Calculated properties

When a Si dangling bond (backed by three N) with added Br near the interface of Si3N4 on the polar faces of GaN (1.0 Å into the amorphous Si3N4 from interface 2, the N face, (000-1), of GaN against Si3N4) is calculated with HSE06 (remark: one site in one model; the site was built around H, so may be tight; a lower structure may be missing; the defect moves or rebonds away from this site; not checked against measurements), the ΔE(passivation) with Br₂ molecules as the source or sink of atoms, for εF at midgap in GaN (negative values exothermic) is -0.10 eV and the passivation energy ΔE_pass with HBr as precursor and 1/2 H₂ as by-product (negative = exothermic), EF at midgap of GaN is 0.45 eV.

When V_O near the a-HfO₂/1L-WSe₂ interface (2.5 Å into the amorphous HfO2 from interface 1, at a site bonded to 3 Hf, Fermi level at the VBM of monolayer WSe2, against O2 molecules) is calculated with HISS (remark: one site in one model; not checked against measurements), the formation energy for a defect charge of +1 is 4.98 eV and the formation energy for a defect charge of 0 is 6.62 eV.

When AlAs (F-43m) at 6.25% S occupancy of the As site (1.4×10²¹ S atoms per cm³) (periodic array of neutral dopants, at the undoped r2SCAN lattice, no spin-orbit coupling) is calculated with HSE06 on r²SCAN geometries (remark: not checked against measurements), the number of conduction-band electrons per donor is 1 and the computed energy gap of the pure host crystal is 2.085 eV.

When a single Mo adatom at an A step (with a square microfacet) of Mg(0001) is calculated with PBEsol (remark: the same calculation in r2SCAN+rVV10 missed its lab check on barriers; the adatom is metastable, as it's lower once it enters or rearranges the surface), the diffusion barrier for hopping along the lower step edge is 0.409 eV, the hopping barrier for interlayer transport down the step, measured from the upper-edge site is 0.615 eV and the step-descent barrier by exchange, from the upper step edge is 0.001 eV.

When an O atom (neighbours Zn at 2.10 Å (which has 4 O), In at 2.10 Å (5 O), In at 2.18 Å (5 O), In at 2.24 Å (6 O)) in non-crystalline In–Ga–Zn oxide with [In]:[Ga]:[Zn] = 3:1:1 (defect-free, quenched sample 5, 1 eV broadening, energy scale calibrated to ZnO's measured peak) is calculated with r²SCAN with half a core hole (remark: not checked against measurements; a learned potential made the glass), the O K-edge XANES peak height (absolute cross section, peak 1 of 4) is 1.14 Mb, the oxygen K-edge photoabsorption cross section at peak 2 of 4 is 0.80 Mb, the O K-edge absorption cross section at the 3rd of 4 peaks is 0.84 Mb and the O K-edge NEXAFS peak height (absolute cross section, 4th of 4 peaks) is 0.56 Mb.

We ran r2SCAN on interstitial Pd in zinc-blende GaP [F-43m] and found that its QTAIM charge of the Pd atom with the defect in the 0 charge state is -0.23 e.

When hexagonal boron nitride [No. 194] (layered hexagonal structure, in tension along [10-10], other stresses relaxed) is calculated with r²SCAN+rVV10, the Young's modulus E in the linear elastic regime is 884 GPa.

When an O atom (bonded to 2 In and 1 Ga; 2.66 Å from the defect) at an O vacancy holding one H (charge -1; as H on metal; the missing O was bonded to 2 In and 2 Ga; nearest metals Ga at 1.8 Å, In at 2.4 Å, Ga at 2.5 Å, In at 3.1 Å and In at 3.3 Å) in non-crystalline In–Ga–Zn oxide with [In]:[Ga]:[Zn] = 2:3:1 is calculated with r2SCAN (remark: such values missed their lab check; a learned potential made the glass; it may ionize in a larger cell; metals trap two of the electrons, and in HSE06 such forms are almost never as stable as charge +1), the ¹⁷O quadrupole coupling constant (C_Q) is 5.99 MHz and the quadrupole asymmetry parameter η is 0.12.

We ran rev-vdW-DF2 on N₂H₄* dissociation to 2 NH₂* on the Mo(110) surface covered with 2.7 N(CH₃)₂ per nm² (1.12 nm² cell) (remark: this method missed its lab check on clean surfaces' barriers; any barrier to entering the layer is left out) and found that its energy of the activated complex relative to the reactant in the gas phase is -1.19 eV.

When thermal MoCl₄/Si₂Cl₆/H₂ ALD of MoSi₂ on tetragonal MoSi₂(110) with Mo/Si termination (doses: 10 Pa for 2 s then 100 Pa for 10 s then 100 Pa for 10 s, with 5 s purges) is calculated with a mean-field microkinetic model on r²SCAN+rVV10//rev-vdW-DF2 (worse than guessing on published processes) (remark: this model missed its lab check; some by-products' volatility is assumed; self-limited growth; the amount may depend on the film's assumed reach; the outcome rests on a by-product's vapour pressure, which is very unsure), the net per-cycle Mo growth at 400 °C is 16 atoms/nm² and the net per-cycle Si growth at 400 °C is 31 atoms/nm².

When an ordered monolayer of the amine C18H39N (R-NH2 → RNH2*, R = octadecyl) on bare WC(0001), ending in W is calculated with BEEF-vdW on rev-vdW-DF2 geometries (remark: not checked against measurements; a small difference, which magnifies errors), the energy change per molecule added on taking the packing density from 3.90 to 4.55 per nm² (negative if energy is released) is -1.7 eV and the energy change per molecule added on taking the packing density from 4.55 to 5.47 per nm² (negative if energy is released) is -1.9 eV.

When the reaction Ir(CO)* → Ir* + CO* on Ir(100) is calculated with r²SCAN+rVV10//rev-vdW-DF2 (remark: the same calculation in rev-vdW-DF2 missed its lab check), the activation barrier relative to the adsorbed reactant is 0.48 eV.

When the ligand transfer F* + Ga(NMe2)3 → NMe2* + GaF(NMe2)2, which hands NMe2 to a top In atom (originally bonded to 3 O and 3 F) on fluorinated bixbyite In2O3(111), with 3.4 F per nm² (1.78 nm² cell) is calculated with HSE06-D3(BJ)//r²SCAN+rVV10 (remark: r2SCAN+rVV10 missed its lab check on barriers; a higher saddle may lie on the way; its electronic state is in doubt; the product has a lower form; the reagent may bind far more strongly at the surface's O), the effective barrier including desorption, defined as the largest rise from any state to a later state is 4.45 eV.

When an O atom (bonded to 1 Si at 1.57 Å and 1 Hf at 1.96 Å with an angle of 158°; 4.3 Å from the defect's centre; 0.8 Å into the amorphous SiO2 from the interface) at interstitial H (charge -1; 0.5 Å into the amorphous SiO2 from the interface) in a stack of monoclinic-phase (001) HfO₂ on top of a-SiO₂ is calculated with PBEsol ΔSCF on HSE06 geometries (remark: atoms' shifts narrowly missed their lab check; one small model of the interface), the O 1s binding energy shift with respect to the same atom without the defect is -0.24 eV, the initial-state contribution to the O 1s core-level shift relative to the same atom without the defect is -0.25 eV and the final-state term of ΔEB(O 1s) relative to the same atom in the defect-free model is 0.01 eV.

When an O vacancy near the interface of SiO2 on the polar faces of GaN (6.1 Å into the amorphous SiO2 from interface 1, the Ga face, (0001), of GaN against SiO2, total charge 0, reaction: Si-Si + a free H atom → Si• + H-Si, or a bridge of H) is calculated with RPBE (remark: one path at one site in one model; not checked against measurements), the E_fin relative to the isolated neutral site and a free H atom is -1.44 eV.

We ran transition-state theory on ωB97M-V//r²SCAN+rVV10 with a CCSD(T) cluster correction on the ligand transfer F* + AlH(CH3)2 → H* + AlF(CH3)2, which hands H to a top Si atom (originally bonded to 3 O and 1 F) on non-crystalline SiO₂ with 4.1 F atoms per square nanometre (1.45 nm² cell) (remark: r2SCAN+rVV10 missed its lab check on barriers; a higher saddle may lie on the way; one patch of a glass that a learned potential made; the surface is metastable, as it has a lower form) and found that its log10 of the gas-surface reaction rate per open site in s⁻¹ at 1 Torr and 150 °C, gas phase as the initial state is 0.8, its log10 of the gas-surface reaction rate per open site in s⁻¹ at 1 Torr and 250 °C, gas phase as the initial state is 0.7, its log10 of the gas-surface reaction rate per open site in s⁻¹ at 1 Torr and 350 °C, gas phase as the initial state is 0.7, its log10 of the surface reaction rate constant in s⁻¹ at 150 °C, from the adsorbed state is 4.7, its log10 of the surface reaction rate constant in s⁻¹ at 250 °C, from the adsorbed state is 5.9 and its log10 of the surface reaction rate constant in s⁻¹ at 350 °C, from the adsorbed state is 6.8.

When the point defect Ag_Si in hexagonal palladium silicide [No. 189] (the lowest of the inequivalent sites) is calculated with r2SCAN, the Bader charge on Ag is 0.04 e, the local magnetic moment on Ag is 0 μ_B, the defect relaxation volume is 8.3 Å3, the d_min(Ag-Pd) is 2.62 Å and the d_min(Ag-Si) is 3.20 Å.

We ran r²SCAN+rVV10 on a polar Pca2_1 Hf₀.₅Zr₀.₅O₂(001) slab between the Ti faces of two TiN(111) electrodes shorted together (8 cation planes thick, ordered alloy, rock-salt TiN strained to fit the film, abrupt single-domain model, polarization counted from cubic fluorite, polarized from bottom to top, with one added H atom between cation planes 3 and 4 from the bottom, one per 79 Å², neutral cell, planes counted from the interface that the polarization points away from) (remark: not checked against measurements; the film became distorted at an interface) and found that its polar cation–anion offset (out of plane, cation plane no. 2) is 0.20 Å, its polar cation–anion offset (out of plane, cation plane no. 3) is 0.24 Å, its polar cation–anion offset (out of plane, cation plane no. 4) is 0.30 Å, its polar cation–anion offset (out of plane, cation plane no. 5) is 0.29 Å, its polar cation–anion offset (out of plane, cation plane no. 6) is 0.29 Å and its polar cation–anion offset (out of plane, cation plane no. 7) is 0.20 Å.

When an O atom (neighbours Ga at 1.90 Å (which has 5 O), In at 2.15 Å (6 O), Zn at 2.20 Å (5 O), In at 2.27 Å (5 O)) in non-crystalline In–Ga–Zn oxide with [In]:[Ga]:[Zn] = 3:2:1 (defect-free, quenched sample 3, 1 eV broadening, energy scale calibrated to ZnO's measured peak) is calculated with r²SCAN with a full core hole (remark: such values missed their lab check; a learned potential made the glass), the O K-edge XANES onset energy at σ = 0.25 Mb is 532.03 eV, the spectral centroid Ec of the oxygen K-edge absorption in the range 528 to 548 eV is 538.55 eV, the E_peak (O K-edge XAS, peak 1 of 4) is 534.0 eV, the E_peak (O K-edge XAS, 2nd of 4 peaks) is 538.4 eV, the hν at O K-edge XAS peak 3 of 4 is 541.3 eV and the O K-edge XAS peak position (4th of 4 peaks) is 544.9 eV.

We ran r²SCAN on HSE06 geometries on V_O-Sc_Zr in baddeleyite (zirconium dioxide) (charge +2, spin 1/2, on the O site with 3 Zr at a mean 2.09 Å, about C1 symmetry, nucleus: O with 2 Zr at 2.05 to 2.18 Å and 1 Sc at 2.11 Å, 2.51 Å from the atom with the most spin) and found that its ¹⁷O quadrupolar coupling constant CQ is 1.98 MHz and its spin-up minus spin-down electron count in the atom's Voronoi cell is 0.148 electrons.

We ran r²SCAN on r²SCAN+rVV10 geometries on the reaction Al-O + H2 → Al-H + H-O of one molecule with one Al-O bond in a-HfAl₂O₅ (at one 1.73 Å bond picked for a low product, with the attacked Al bonded to 4 O, and the leaving O to 3 Al at angles of 116° and 125° to the bond) (remark: not checked against measurements; a learned potential made the glass; the search is unsure in glasses with a metal) and found that its energy of the molecular precursor state relative to the gas-phase molecule plus the empty glass is 0.60 eV.

When cubic gallium antimonide [No. 216] (in shear on (111) along [1-10], other stresses relaxed) is calculated with r2SCAN, the shear modulus G at small strain is 28.6 GPa.

We ran ωB97M-V/C-PCM//B3LYP-D4 on the aqueous oxidation of the Si-H bond of an edge Si(OH)-H group on an H-capped ten-atom silicon cage modelling the Si(100) face, by H₂O₂ with NH₃ (3 further explicit waters, etchant at 1 mol/L, its parts already together, multistep oxidation) (remark: this method missed its lab check; probably too high, as this functional overestimates saddles with a long O-O bond) and found that its G_rel of TS2 (H–O formation + Si–H scission + O–O scission + H transfer, 25 °C, zero at isolated reactants) is 83.1 kJ mol⁻¹.

We ran CCSD(T)//ωB97X-D3(BJ) on gaseous Mg(OH)(Me-amd) (name: (N,N'-dimethylacetamidinato)(hydroxo)magnesium) (remark: not checked against measurements) and found that its IE_v is 7.89 eV and its IP_ad is 7.65 eV.

When La_Hf-C_O in ordered Hf₀.₅Zr₀.₅O₂ [No. 7] (an ordered alloy, in its lowest form at each charge) is calculated with DD-r²SCAN (remark: not checked against measurements), the minimum eigenvalue of the elastic dipole tensor P(q = -1), electron chemical potential at the VBM (positive for a defect that expands the host) is 16.4 eV, the intermediate principal value of the force dipole tensor (elastic dipole, positive for dilation of the crystal) in the -1 charge state, EF at the valence band top is 21.3 eV and the P1 in the -1 charge state for EF = Ev (elastic dipole principal values ordered P1 ≥ P2 ≥ P3, positive for dilatation of the crystal) is 34.8 eV.

We ran DD-PBE0 on HSE06 geometries on the point defect In_C in diamond (carbon) (charge 0, spin 1/2, about C3v symmetry, nucleus: In with 12 C at 1.89 to 2.61 Å, part of the defect, 1.95 Å from the atom with the most spin) and found that its CQ(¹¹⁵In) is 787 MHz and its spin-up minus spin-down electron count in the atom's Voronoi cell is 0.077 electrons.

We ran LAK on r²SCAN geometries on InSb (F-43m) with Si on 1.56% of the In sites (2.3×10²⁰ cm⁻³) (periodic array of neutral dopants, at the undoped r2SCAN+rVV10 lattice, no spin-orbit coupling) (remark: the same calculation in HSE06 missed its lab check; the band is ill-defined at some k-points; the sampled k-points may miss some valleys) and found that its Fermi level relative to the valence band maximum is 1.072 eV, its absorption-edge blueshift is 0.772 eV, its electron conductivity effective mass is 0.165 mₑ and its bare plasma energy is 1.37 eV.

We ran harmonic transition-state theory on r²SCAN+rVV10//rev-vdW-DF2 on the elementary step CH₃CH(CH₃)OH* → CH₃C(CH₃)OH* + H* on the Rh(111) surface precovered by 2.5 Me-amd nm⁻² (1.57 nm² cell, Me-amd: N,N'-dimethylacetamidinate) (remark: the same calculation in rev-vdW-DF2 missed its lab check on clean surfaces' barriers; the slab's lower magnetic state isn't used; may be too fast, as any rise to the separated fragments isn't counted) and found that its log10 k_fwd (s⁻¹) at 200 °C is 3.7, its log10 k_fwd (s⁻¹) at 300 °C is 5.3 and its log10 k_fwd (s⁻¹) at 400 °C is 6.4.

We ran RPBE on r²SCAN geometries on the point defect Cd_Ir in orthorhombic iridium monosilicide [No. 62] (remark: not checked against measurements) and found that its heat of solution of cadmium (references: bulk Cd and bulk Ir) is 1.80 eV.

When Li_Ga-Fe_Ga in monoclinic gallium(III) oxide (charge +1, spin 3, on the Ga site with 4 O at a mean 1.84 Å and the Ga site with 6 O at a mean 2.00 Å, about C1 symmetry, nucleus: O with 2 Ga at 1.89 to 2.01 Å and 1 Li at 1.92 Å, 3.54 Å from the atom with the most spin) is calculated with HSE06, the smallest-magnitude principal value of the ¹⁷O hyperfine tensor is 10.2 MHz, the ¹⁷O A-tensor eigenvalue of intermediate magnitude is 10.6 MHz, the ¹⁷O principal hyperfine coupling constant (largest in magnitude) is -51.8 MHz and the core-polarisation term of the isotropic ¹⁷O HFCC is 17.7 MHz.

When an O atom (bonded to 1 In and 2 Ga at 1.84 to 2.14 Å) in amorphous In-Ga-O with In:Ga = 1:1 (defect-free, quenched sample 8) is calculated with r²SCAN with semicore states (remark: such values missed their lab check; a learned potential made the glass), the ¹⁷O quadrupole coupling constant (C_Q) is 5.22 MHz.

When an O atom (bonded to 2 Ga and 2 Zn at 1.89 to 2.20 Å) in non-crystalline In–Ga–Zn oxide with [In]:[Ga]:[Zn] = 1:4:1 (defect-free, quenched sample 8) is calculated with r²SCAN with semicore states (remark: such values missed their lab check; a learned potential made the glass), the ¹⁷O quadrupole coupling constant (C_Q) is -1.59 MHz.